Simulation summary

HSE06 on r²SCAN geometries gives Ge on Si's site at the Si core of the basal 90° Shockley partial in SiC in P63mc (4H polytype, Burgers vector 1/3⟨1-100⟩, line along ⟨11-20⟩, glide plane (0001), core structure: glide set, with the double-period reconstruction, one defect per 12.3 Å of line) (remark: not checked against measurements) a lowest-formation-energy charge state in the dislocation core, E_F at midgap of 0.00 e and a ground-state charge of the defect in bulk material away from the dislocation, E_F at the middle of the band gap of 0.00 e.
r²SCAN+rVV10 on r²SCAN geometries predicts that an interstitial Ta impurity in hydrogenated silicon carbonitride dielectric (amorphous SiCN:H, [H] = 39 at.%) (Fermi level in the centre of the gap) (remark: not checked against measurements; the glass is a bond-switching model; no lower charge was tried) has a minimum-energy charge state q of 0.00 e.
HSE06 on r²SCAN geometries gives interstitial Li at the In core of the perfect 60° dislocation in cubic InP (indium monophosphide) in No. 216 (Burgers vector 1/2⟨110⟩, line along ⟨110⟩, glide plane (111), core structure: glide set, with a 5/7 ring and a single period, one defect per 16.7 Å of line) (remark: not checked against measurements) a lowest-formation-energy charge state in the dislocation core, E_F at midgap of 1 e and a ground-state charge of the defect in bulk material away from the dislocation, E_F at the middle of the band gap of 1 e.
r2SCAN gives interstitially incorporated Zr in amorphous InGaZnO4 (Fermi level in the centre of the gap) (remark: not checked against measurements; a learned potential made the glass; the cell was lower at charge +3, which isn't counted) a minimum-energy charge state q of 4 e.
r²SCAN+rVV10 on r²SCAN geometries predicts that interstitially incorporated La in amorphous Na2Si2O5 (Fermi level in the centre of the gap) (remark: not checked against measurements; a learned potential made the glass) has a minimum-energy charge state q of 3 e.
r2SCAN predicts that one W interstitial in organosilicate glass (SiCOH) with one CH3 per Si (Fermi level in the centre of the gap) (remark: not checked against measurements; the glass is a bond-switching model; no lower charge was tried) has a minimum-energy charge state q of 0.00 e.
HSE06 on r²SCAN geometries predicts that interstitially incorporated Zn in amorphous La2O3 (Fermi level in the centre of the gap) (remark: not checked against measurements; a learned potential made the glass) has a minimum-energy charge state q of 2 e.
HSE06 on r²SCAN geometries gives interstitial Mg at the perfect 60° dislocation in cubic Si (elemental silicon) in No. 227 (Burgers vector 1/2⟨110⟩, line along ⟨110⟩, glide plane (111), core structure: glide set, with a 5/7 ring and its core atoms paired along the line, one defect per 15.4 Å of line) (remark: not checked against measurements) a lowest-formation-energy charge state in the dislocation core, E_F at midgap of 0.00 e, a ground-state charge of the defect in bulk material away from the dislocation, E_F at the middle of the band gap of 2 e, a core-site defect level (+2/+1) above bulk E_v of 0.38 eV, a core-site defect level (+1/0) above bulk E_v of 0.46 eV and a (+2/+1) transition level above the bulk valence band maximum for the defect in bulk material of 0.92 eV.
HSE06 on r²SCAN geometries predicts that As on N's site at the threading mixed (a+c) dislocation in AlN in P63mc (Burgers vector 1/3⟨11-23⟩, line along [0001], glide plane (1-100), lowest core structure found, one defect per 10.0 Å of line) (remark: not checked against measurements) has a lowest-formation-energy charge state in the dislocation core, E_F at midgap of 0.00 e, a ground-state charge of the defect in bulk material away from the dislocation, E_F at the middle of the band gap of 0.00 e, a core-site defect level (+2/+1) above bulk E_v of 2.59 eV, a core-site defect level (+1/0) above bulk E_v of 2.60 eV, a core-site defect level (0/-1) above bulk E_v of 3.15 eV and a core-site defect level (-1/-2) above bulk E_v of 3.39 eV.
r²SCAN+rVV10 on r²SCAN geometries gives an added silver atom in amorphous SiO2 with OH/Si = 1/6 (Fermi level in the centre of the gap) (remark: not checked against measurements; the glass is a bond-switching model) a minimum-energy charge state q of 1 e.
HSE06 on r²SCAN geometries predicts that F on N's site at the threading screw (c-type) dislocation in hexagonal GaN (gallium mononitride) in No. 186 ([0001] Burgers vector, [0001] line, energetically preferred core among those found, defect–defect distance along the line 10.4 Å) (remark: not checked against measurements) has a lowest-formation-energy charge state in the dislocation core, E_F at midgap of 2 e, a ground-state charge of the defect in bulk material away from the dislocation, E_F at the middle of the band gap of 2 e, a core-site defect level (+2/0) above bulk E_v of 1.68 eV and a (+2/0) transition level above the bulk valence band maximum for the defect in bulk material of 2.68 eV.
r²SCAN+rVV10 on r²SCAN geometries predicts that interstitially incorporated Ni in amorphous ZnSnO3 (Fermi level in the centre of the gap) (remark: not checked against measurements; a learned potential made the glass) has a minimum-energy charge state q of 2 e.
r²SCAN+rVV10 on r²SCAN geometries gives an extra Co atom in organosilicate glass (SiCOH) whose bridges are one-quarter CH2 (Fermi level in the centre of the gap) (remark: not checked against measurements; the glass is a bond-switching model) a minimum-energy charge state q of 1 e.
HSE06 on r²SCAN geometries gives interstitial Cu at the P core of the 30° Shockley partial in BP in F-43m (Burgers vector 1/6⟨112⟩, line along ⟨110⟩, glide plane (111), core structure: glide set, with its core atoms paired along the line, one defect per 12.8 Å of line) (remark: not checked against measurements) a lowest-formation-energy charge state in the dislocation core, E_F at midgap of -1 e and a ground-state charge of the defect in bulk material away from the dislocation, E_F at the middle of the band gap of 1 e.
PBEsol on r²SCAN geometries gives an interstitial Zr impurity in hydrogenated silicon carbonitride dielectric (amorphous SiCN:H, [H] = 39 at.%) (Fermi level in the centre of the gap) (remark: not checked against measurements; the glass is a bond-switching model; no lower charge was tried) a minimum-energy charge state q of 0.00 e.
DD-PBE0 on r²SCAN geometries predicts that interstitially incorporated Sr in amorphous HfO2 (Fermi level in the centre of the gap) (remark: not checked against measurements; a learned potential made the glass) has a minimum-energy charge state q of 2 e.
r²SCAN+rVV10 on r²SCAN geometries gives interstitially incorporated Ga in amorphous Ta2O5 (Fermi level in the centre of the gap) (remark: not checked against measurements; a learned potential made the glass) a minimum-energy charge state q of 3 e.
HSE06 on r²SCAN geometries predicts that In on Ga's site at the P core of the 30° Shockley partial in GaP in F-43m (Burgers vector 1/6⟨112⟩, line along ⟨110⟩, glide plane (111), core structure: glide set, with its core atoms paired along the line, one defect per 15.4 Å of line) (remark: not checked against measurements) has a lowest-formation-energy charge state in the dislocation core, E_F at midgap of 0.00 e and a ground-state charge of the defect in bulk material away from the dislocation, E_F at the middle of the band gap of 0.00 e.
PBEsol on r²SCAN geometries predicts that interstitially incorporated Ag in amorphous Zr2Al2O7 (Fermi level in the centre of the gap) (remark: not checked against measurements; a learned potential made the glass) has a minimum-energy charge state q of 1 e.
HSE06 on r²SCAN geometries gives an extra La atom in amorphous Si4O5N2 (Fermi level at mid-gap) (remark: not checked against measurements; a learned potential made the glass) a minimum-energy charge state q of 1 e.
r2SCAN predicts that Y_i in Si-rich a-SiN:H with 13 at.% H (Fermi level in the centre of the gap) (remark: not checked against measurements; the glass is a bond-switching model) has a minimum-energy charge state q of 1 e.
DD-PBE0 on r²SCAN geometries predicts that Fe interstitial in hydrogenated amorphous silicon nitride (a-SiN:H, 20 at.% H) (Fermi level in the centre of the gap) (remark: not checked against measurements; the glass is a bond-switching model; no lower charge was tried; the guest binds to a flaw of the glass in some cells; this method may prefer other sites) has a minimum-energy charge state q of 0.00 e.
HSE06 on r²SCAN geometries predicts that B on Ga's site at the As core of the 30° Shockley partial in cubic GaAs (gallium monoarsenide) in No. 216 (Burgers vector 1/6⟨112⟩, line along ⟨110⟩, glide plane (111), core structure: glide set, with its core atoms paired along the line, one defect per 16.0 Å of line) (remark: not checked against measurements) has a lowest-formation-energy charge state in the dislocation core, E_F at midgap of 0.00 e and a ground-state charge of the defect in bulk material away from the dislocation, E_F at the middle of the band gap of 0.00 e.
DD-PBE0 on r²SCAN geometries predicts that interstitially incorporated Rh in amorphous SrTiO3 (Fermi level in the centre of the gap) (remark: not checked against measurements; a learned potential made the glass) has a minimum-energy charge state q of 1 e.